First-principles data

| Crystal | System | Theory | Remark | Result |
|---|---|---|---|---|
| otherwise hydrogen-covered silicon (001)-(2×1) surface | reaction Si2H6(g) → Si2H5* + H* (dissociative adsorption; Si2H5 goes to the Ge atom and H to the Si atom) at the two atoms of one dimer (bare Si and bare Ge), 2.36 nm² cell | transition-state theory on HSE06-D3(BJ)//r²SCAN+rVV10 | r2SCAN+rVV10 missed its lab check on barriers | log10 of the rate constant in s⁻¹ from the adsorbed state at 800 °C 11.1; log10 of the rate constant in s⁻¹ from the adsorbed state at 1000 °C 11.3 |
| molecule of N2 occupying an interstice in an amorphous oxide of In and Zn in the atomic ratio 2:1 | at a site beside a void where it rests at charge 0 as an N2 molecule, with N bonded to Zn at 2.35 Å, and N bonded to Zn at 2.23 Å, Fermi level at the conduction band minimum, against N2 gas | r2SCAN meta-GGA | a learned potential made the glass; not checked against measurements; without dispersion; one site in one model | ΔEf (charge 0) 1.16 eV |
| Al-substituted polar orthorhombic ZrO2 with Al on 6.25% of cation sites and 1.56% of the O sites vacant to compensate it | (001) film at 0% biaxial strain, one quasi-random Zr30Al2O63 cell, uniform polarization reversal with the polar and spacer layers swapping roles | DFT (PBEsol) | not checked against measurements | polarization reversal barrier 24.1 meV per formula unit; reaction energy of polarization switching, E_final − E_initial, without dopant rearrangement 20.1 meV per formula unit; Psp (half the switching charge along c) 41.2 μC/cm2 |
| the reaction NH3* → NH2* + H* on Ru(0001) precovered with 1.3 PhEt per nm² | 1.59 nm² cell, PhEt: ethylbenzene | rev-vdW-DF2 | this method missed its lab check on clean surfaces' barriers; the clean surface's cell may differ in width | coverage-induced shift of the transition-state energy from its clean-surface value, both relative to the gas phase 0.32 eV |